First-principles data

| Formula | Space group | System | Method | Remark | Result | measured |
|---|---|---|---|---|---|---|
| NbWSe4 | Pmma, no. 51 | Sb_{Se} (next to 1 Nb and 2 W), 1 out of 16 | PBE+D3(BJ) | - | cell parameter a 12.73 angstrom; length of lattice vector b 3.341 angstrom; c-axis lattice parameter 5.786 angstrom; mean distance between the dopant and its 3 nearest neighbours 2.816 angstrom; change in cell volume per atom 0.335 % | - |
| Sc2Se2Te | R3m | P substituting for Se (3-fold site), under -1% of biaxial strain in the (0001) plane, 12.5% P | PBE+D3(BJ) | - | cell parameter a 3.841 angstrom; c-axis lattice parameter 28.29 angstrom; mean distance between the dopant and its 3 nearest neighbours 2.485 angstrom; change in cell volume per atom -0.837 % | - |
| CoNi3Si4 | - | (100)-oriented film, ~8 Å thick, indexed on the ordered crystal's axes, outermost Si replaced by Sn | DFT-PBE | - | mean nearest-neighbour (NN) spacing 2.307 angstrom; height difference Δz between the highest and lowest atoms 7.656 angstrom; nearest-neighbour distance from a substitution site to the rest of the slab 2.580 angstrom | - |
| TaNbS2Se2 | P3m1, no. 156 | As_{S} (next to 3 Nb), 12.5% As-doped | PBE+D3(BJ) | - | cell parameter a 3.382 angstrom; c-axis lattice parameter 12.24 angstrom; mean distance between the dopant and its 3 nearest neighbours 2.554 angstrom; change in cell volume per atom 0.403 % | - |
| Si4Ge3Sn | P3m1, no. 156 | As_{Ge} (site 1 of 3), 1 out of 12 | rev-vdW-DF2 | doubtful: it includes the strain energy of another functional's geometry | substitutional energy 0.57 eV | - |
| rock-salt CaSe(001) surface | Fm-3m, no. 225 | 11.8 Å thick layer | DFT-r2SCAN | doubtful: it includes the strain energy of another functional's geometry | γ_surf 0.43 J/m^2 | - |
| GaAlNAs(11-20) surface | P3m1, no. 156 | 5.3 Å thick layer | DFT-PBEsol | - | γ_surf 0.47 J/m^2 | - |
| CdZnSb4(110) surface | F222, no. 22 | 4.6 Å thick layer | DFT-PBE | - | electron affinity 3.85 eV | - |
| IrCo2Ni(110) surface | Pmmm, no. 47 | 8.4 Å thick layer | DFT-PBE | not the ground state | average DOS within approximately ±0.2 eV of the Fermi level 1.585 states/eV per atom; spin polarization around the Fermi energy -41.42 %; maximum local spin moment 1.748 μB | - |
| B1 PbTe(001) surface | - | 12.9 Å thick layer | WC | - | ionization energy 4.54 eV | PbTe (Fm-3m): ionisation energy 5 eV (photoemission threshold) |
| ZrTiN2 | R-3m, no. 166 | W_{Zr}, 1 out of 7 | DFT-PBEsol | - | cell parameter a 3.087 angstrom; c-axis lattice parameter 15.17 angstrom; mean distance between the dopant and its 6 nearest neighbours 2.217 angstrom; change in cell volume per atom -1.290 % | - |
| Sc2In | P63/mmc | - | DFT-PBE | doubtful | average DOS within approximately ±0.4 eV of the Fermi level 1.138 states/eV per atom | - |